Computed values

* amorphous InGaZnO4 quenched at 3 K/ps, O atom (bonded to 2 In, 1 Ga and 1 Zn; 3.65 Å from the defect) at interstitial H (charge +1; as a hydroxyl; nearest metals Zn at 2.5 Å, In at 2.6 Å, Ga at 2.9 Å, Zn at 2.9 Å and Zn at 3.1 Å): LAK on r2SCAN geometries (remark: such values missed their lab check; a learned potential made the glass; includes a lasting rearrangement of the glass) ¹⁷O NMR quadrupolar coupling parameter C_Q -2.65 MHz